Simulation summary

| crystal | symmetry | case | functional | remark | result |
|---|---|---|---|---|---|
| TaW2MoSe8 | Pmm2, orthorhombic | (010) in-plane biaxial strain of +1% | PBE+D3(BJ) | doubtful | density of states within about 0.4 eV of the Fermi energy 0.253 states/eV per atom |
| B2NAs | Pm, monoclinic | +3% shear, axes [001] and [010] | DFT-PBEsol | - | density of states within about 0.4 eV of the Fermi energy 0.139 states/eV per atom; strain energy per atom 4.095 meV/atom; shear stress τ 4.315 GPa |
| Li2AgBi | Pm-3m, cubic | - | vdW-DF-C09 | doubtful | density of states within about 0.4 eV of the Fermi energy 0.328 states/eV per atom |
| HfWTi2O8 | Pm, monoclinic | -4.5% [100] uniaxial strain, lateral dimensions fixed | DFT-PBEsol | - | density of states within about 0.4 eV of the Fermi energy 0.460 states/eV per atom; strain energy per atom 20.47 meV/atom; stress along the uniaxial loading direction (positive for tension) -12.02 GPa |
| Ta3Mo3C4 | P3m1, trigonal | +1.6% biaxial strain in (0001), no Poisson relaxation | DFT (LDA) | - | density of states within about 0.4 eV of the Fermi energy 0.487 states/eV per atom |
| LaYRh6Al4 | P6/mmm, hexagonal | - | DFT-r2SCAN | doubtful | density of states within about 0.4 eV of the Fermi energy 0.489 states/eV per atom |
| NbTi3O8 | C2/m, monoclinic | - | SCAN | doubtful: the average over energy may be far from the value at the Fermi level itself, and can even change the other way | density of states within about 0.4 eV of the Fermi energy 0.353 states/eV per atom |
| Ti3Si | P42/n, tetragonal | - | DFT-PBEsol | - | density of states within about 0.4 eV of the Fermi energy 1.149 states/eV per atom |